Computed values

With LAK on r2SCAN geometries, we obtain for an O atom (bonded to 1 In and 2 Ga; 2.48 Å from the defect) at interstitial H (charge -1; as H on metal; nearest metals Ga at 1.6 Å, Ga at 1.8 Å, Ga at 2.6 Å, Zn at 2.7 Å and Zn at 3.4 Å) in a-InGaZnO$_{4}$ (low density, 5.24 g/cc) (remark: such values missed their lab check; a learned potential made the glass; usually not the lowest form at this charge) a ¹⁷O quadrupole coupling constant (C_Q) of 4.81 MHz. Calculations on a self-supporting (001)-cut sheet of tetragonal anatase (I41/amd) TiO$_{2}$ made up of 6 layers of cations (2×2 cell, with 1 NH3 taken up on each face per 57 Å² cell) with r2SCAN+rVV10 (remark: not checked against measurements) yield a surface stress along the 7.55 Å cell edge (tensile positive) of -0.14 N/m, a surface stress perpendicular to the 7.55 Å cell edge (tensile positive) of 1.18 N/m and a magnitude of the shear component of the surface stress along the 7.55 Å axis of 0.00 N/m. With B2GP-PLYP-D3(BJ)//ωB97X-D3(BJ), we obtain for gaseous IrMeCl⁺ (triplet, cation of: chloro(methyl)iridium) (remark: the singlet is spin-contaminated, so the true gap is probably about twice this) an electronic energy of the singlet state with respect to the triplet state of 0.25 eV. Calculations on the reaction H* + H* → H2(g) (recombinative desorption) at neighbouring atoms of two dimers in one row (Si-H and Ge-H) on H-passivated Si$_{0.5}$Ge$_{0.5}$(001)-(2×1) strained to the Si lattice constant (−2.0%) (2.36 nm² cell) with rev-vdW-DF2//r2SCAN+rVV10 (remark: not checked against measurements; one random arrangement of the alloy) yield a net reaction energy to the desorbed, separated products of 1.93 eV, an energy of reaction to the adsorbed products (desorption not included) of 1.85 eV and a desorption energy of the gaseous product of 0.08 eV.